Computed values

## FeMnMo in Imma
DFT (r2SCAN) results
local magnetic moment on Mo: -0.09 Bohr magnetons
local magnetic moment on Fe: 1.63 Bohr magnetons

## YHfAg6 in Pmm2
DFT (r2SCAN) results
CIE 1976 lightness: 78
a* (CIELAB colour): 0.00
colour coordinate b*: 9
CIELAB chroma: 9

## Ag2TlPO4 in I222
DFT (r2SCAN) results
nearest-neighbour P–O distance: 1.55 angstrom
nearest-neighbour Ag–O distance: 2.33 angstrom
nearest-neighbour Tl–O distance: 2.92 angstrom

## Ga2GeV12S24 in Imm2
DFT (r2SCAN) results
300 K effective density of valence-band states N_V: 1.4e+20 cm^-3
separation of the two highest valence bands in the VBM spin channel: 0.00 eV
separation of the valence-band edges of the two spin channels: 0.24 eV